Computed values

Formula & Space group & System & Theory & Remark & Result \\
\hline
CaZnSbH & P3m1 & neutral Zn on the Ca site ($\mathrm{Zn_{Ca}}$), 36 atoms per supercell, pure elements as reference & r2SCAN & - & ΔE$_{f}$ 3.72 eV \\
Mg$_{2}$AgAlSe$_{4}$ & I$\bar{4}$2m & (1 0 0) surface plane, film thickness 5.9 Å & HSEsol & - & electron affinity 4.24 eV \\
Fe$_{7}$Pt$_{6}$ & R$\bar{3}$m & (10$\bar{1}$1) surface plane, film thickness 12.2 Å & PBEsol & - & electronic DOS in a window of about ±0.2 eV centered on the Fermi energy 0.827 states/eV per atom; spin polarisation of the electronic states near the Fermi level -35.58 %; maximum local spin moment 3.119 μ_B \\
In$_{3}$Ga$_{4}$AlN$_{8}$ & R3m & - & HSE06 & - & calculated largest energy gap near the Fermi level 1.353 eV; calculated gap between the highest occupied and lowest unoccupied levels 1.353 eV \\
Au4InGa2 & - & (10-11) film, about 11 Å thick (on the ordered crystal's own axes), with Sn for the outermost Ga & N12 & - & electronic DOS in a window of about ±0.2 eV centered on the Fermi energy 0.377 states/eV per atom \\
Zr2SSeTe2 & Pm & - & rVV10 & - & average volume per atom 28.1 A^3/atom \\
Cu2ZnGeTe4 & I-42m & Ir substituting for Cu, 1 in 8 & r2SCAN & - & calculated gap between the highest occupied and lowest unoccupied levels 0.000 eV \\
Cd$_{4}$Zn$_{3}$S$_{5}$Te$_{2}$ & R3m & - & r2SCAN & - & unit cell dimension a 4.119 angstrom; cell length c 72.32 angstrom \\
CsSnSe3 & P-1 & (100) surface, 5.9 Å film & PBEsol & - & ionization potential 4.79 eV \\
Mg$_{3}$SnSSe$_{3}$ & Cm & - & PET-MAD-S 1.6 (machine-learned potential) & - & heat of formation -1.19 eV atom⁻¹ \\
ScPd$_{9}$Ag$_{2}$ & P4/mmm & neutral Ag monovacancy ($\mathrm{V_{Ag}}$), 24 atoms per supercell, pure elements as reference & HSE06 & doubtful: it includes the strain energy of another functional's geometry & ΔE$_{f}$ 1.55 eV \\
Rb2MgCl2I2 & I4/mmm & - & r2SCAN & - & electron band mass 0.42 m0 \\
Pt$_{16}$ZrSn$_{15}$ & P$\bar{6}$m2 & - & HSE03 & - & electronic DOS in a window of about ±0.4 eV centered on the Fermi energy 0.309 states/eV per atom \\
cristobalite-type GeO$_{2}$ & P4$_{1}$2$_{1}$2 & (1 0 0) surface plane, film thickness 10.0 Å & r²SCAN+rVV10 & - & ionization potential 8.71 eV \\
Ni$_{3}$Zn & Pm$\bar{3}$m & - & BEEF-vdW & - & total magnetic moment per atom 0.30 μB/atom \\
Ti$_{5}$Ir$_{6}$Zn & Immm & - & r2SCAN & - & average volume per atom 14.6 A^3/atom \\
WMo$_{2}$VSe$_{8}$ & Pmm2 & neutral W interstitial ($\mathrm{W_{i}}$), 24-atom host supercell & MS-PBEl & - & electronic DOS in a window of about ±0.4 eV centered on the Fermi energy 0.248 states/eV per atom; spin polarisation of the electronic states near the Fermi level 41.26 %; total magnetic moment per cell 4.013 μ_B; maximum local spin moment 1.988 μ_B \\
RbKNaCuF6 & F-43m & - & vdW-DF2 & - & incompressibility 47 GPa \\
RbC$_{3}$O$_{3}$ & C2/m & neutral O monovacancy ($\mathrm{V_{O}}$) (site 2 of 2), 28-atom host supercell & PBEsol+SOC & - & total magnetic moment per cell 2 μ_B; maximum local spin moment 0.490 μ_B; largest single-atom μ$_{orb}$ (magnitude) 0.000 μ_B \\
Ba$_{3}$MgGe$_{2}$ & Ibam & - & r2SCAN & - & average volume per atom 35.2 A^3/atom \\
Fe$_{5}$CoNi$_{4}$ & P4/m & (1 1 0) surface plane, film thickness 7.9 Å & MEAM (force field) & - & specific surface energy 2.33 J m⁻² \\
Ti$_{3}$Co$_{2}$ & P4/mmm & - & PET-OMat-S (machine-learned potential) & - & lowest q = 0 optical phonon frequency ν$_{opt}$ (minus sign if imaginary) 65.46 1/cm \\
ordered Ta$_{1.5}$Nb$_{0.5}$Ga & Amm2 & - & r2SCAN & - & average volume per atom 17.0 A^3/atom \\
ordered Zr$_{0.8}$Ti$_{0.2}$In & P4/mmm & - & HSE06 & - & electronic DOS in a window of about ±0.2 eV centered on the Fermi energy 0.532 states/eV per atom \\